{"compound": "the aqueous cleavage of the Si-Si bond of SiH2(OH)-SiF3 (a cluster model of silicon) by OH⁻", "system": "3 further explicit waters, etchant at 1 mol/L, associative path", "method": "DLPNO-CCSD(T)/CBS//B3LYP-D4 plus ωB97M-V/SMD solvation", "remark": "this method missed its lab check", "Gibbs free energy barrier at 25 °C (largest rise from the reactants or any preceding minimum) [kJ/mol]": 55.3, "log10 of the pseudo-first-order Eyring rate constant per bond in s⁻¹ at 25 °C and 1 mol/L etchant": 3.1}
{"compound": "N-decorated O vacancy near the interface of amorphous SiO2 on amorphous InGaZnO4 (interface model 2)", "system": "0.5 Å from interface 2 on the amorphous SiO2 side", "method": "r2SCAN meta-GGA", "remark": "one site in one model; includes a wider rearrangement of the stack; not checked against measurements", "reaction energy of passivation with N2 as the atomic reservoir, EF at midgap of amorphous InGaZnO4 (negative if exothermic) [eV]": 1.56, "passivation energy relative to NH3 less 3/2 H2, EF at midgap of amorphous InGaZnO4 (negative if exothermic) [eV]": 2.55}
{"compound": "2H-tungsten disulphide", "space_group": "P63/mmc", "system": "C(S)–H(i) complex, 2H polytype, at the measured lattice, charge -1, C3v symmetry, local vibrational mode: the 3rd highest of 4", "method": "RPBE", "harmonic vibrational frequency [cm^-1]": 640}
{"compound": "reaction 13 Al(CH3CH(CH2)CH3)3(g) + 3 TiBr4(g) → Ti3Al(s) + 12 Al(CH3CH(CH2)CH3)2Br(g) + 15/2 CH3CH(CH3)CH3(g) + 15/2 CH3C(CH2)CH3(g)", "method": "CCSD(T) with measured sublimation enthalpies and rev-vdW-DF2's formation energy of the solid", "enthalpy of reaction at 298 K [eV]": -2.72}
{"compound": "the aqueous cleavage of the Si-O bond of Si(OSiH3)2Cl-OSiH3 (a cluster model of SiO2) by water (helped by H3PO4)", "system": "3 further explicit waters, etchant at 1 mol/L, associative path", "method": "r2SCAN-D4/SMD//B3LYP-D4", "remark": "this method missed its lab check", "Gibbs free energy barrier at 25 °C (largest rise from the reactants or any preceding minimum) [kJ/mol]": 70.3, "log10 of the pseudo-first-order Eyring rate constant per bond in s⁻¹ at 25 °C and 1 mol/L etchant": 0.5}
{"compound": "hydrogen interstitial (H_i) in amorphous InGaZnO4", "system": "mean across sites", "method": "HSE06 (relaxed in HSE06)", "remark": "a learned potential made the glass; not checked against measurements; only 19 of 64 sites gave a value; in r2SCAN it would probably ionise first at some sites; a larger cell would probably lower r2SCAN's barrier at most sites", "lowest activation energy for one-step transfer of H from metal to oxygen forming OH, charge -1 [eV]": 1.26}
{"compound": "aqueous cleavage of the Si-O bond of Si(OH)2-O in the ring Si(OH)2O(Si(OH)2O)3 (a cluster model of SiO2) by HF2⁻", "system": "associative attack at 1 molar etchant, with 3 more water molecules included explicitly", "method": "r2SCAN-D4/SMD//B3LYP-D4", "remark": "this method missed its lab check", "Gibbs free energy barrier at 25 °C (largest rise from the reactants or any preceding minimum) [kJ/mol]": 47.7, "log10 of the pseudo-first-order Eyring rate constant per bond in s⁻¹ at 25 °C and 1 mol/L etchant": 4.4}
{"compound": "polar orthorhombic (Pca21) HfO2 with In on 3.12% of the cation sites and Nb on 3.12% of the cation sites", "system": "stress-free, one quasi-random Hf30InNbO64 cell, uniform polarization reversal with the polar and spacer layers swapping roles", "method": "DFT (PBEsol)", "remark": "the same calculation in r2SCAN+rVV10 missed its lab check; real films switch at far lower fields", "intrinsic coercive field from the maximum slope of the switching path, forward [MV/cm]": 15.0, "theoretical intrinsic coercivity from the steepest slope of the polarization-reversal path, backward [MV/cm]": 14.9}
{"compound": "isolated neutral Mo–Os atom pair", "system": "lowest electronic state located, positive if the negative end points away from Os", "method": "scalar-relativistic r2SCAN", "dipole moment at a separation of 0.8 Å [D]": -2.12, "dipole moment at a separation of 0.9 Å [D]": -2.57, "dipole moment at a separation of 1 Å [D]": -2.71, "dipole moment at a separation of 1.1 Å [D]": -2.84, "dipole moment at a separation of 1.2 Å [D]": -1.94, "dipole moment at a separation of 1.3 Å [D]": -0.86}
{"compound": "zinc and tantalum co-doped zinc blende GaN, 8.33 at.% Zn and 4.17 at.% Ta on the cation sublattice", "system": "fully relaxed, single Ga42Zn4Ta2N48 SQS", "method": "r2SCAN+rVV10", "remark": "not checked against measurements", "unit-cell parameter a [Å]": 4.514}
{"compound": "dissociative ionization of gaseous OsO3 into OsO2 + O⁺ + 2 e⁻ by electron impact", "method": "CCSD(T)//ωB97X-D3(BJ)", "remark": "not checked against measurements; a large triples correction", "thermochemical onset at 0 K [eV]": 19.71}
{"compound": "loss of one H atom from adsorbed CH3C(O)NCH to the Ru(0001) surface, leaving CH3C(O)NC* and H*", "method": "RPBE//rev-vdW-DF2", "remark": "not checked against measurements", "reaction energy with each species adsorbed separately [eV]": -0.44}